Calculations on an O atom (neighbours Ga at 1.86 Å (which has 4 O), Ga at 1.91 Å (5 O), Zn at 2.00 Å (4 O)) in InGaZnO4 (amorphous, quench rate = 3 K/ps) (defect-free, melt-quenched sample 3, broadened by 1 eV, energy scale aligned to the experimental peak of ZnO) with LAK with a full core hole on r2SCAN geometries (remark: such values missed their lab check; a learned potential made the glass) yield an oxygen K-edge XAS onset (0.25 Mb cross-section threshold) of 532.43 eV, an absorption-weighted mean photon energy ⟨E⟩ at the O K edge from 528 to 548 eV of 538.64 eV, an oxygen K-edge absorption peak energy (1st of 3 peaks) of 534.8 eV, an O K-edge absorption peak energy (2nd of 3 peaks) of 538.6 eV and a photon energy at the 3rd of 3 O K-edge absorption maxima of 540.5 eV.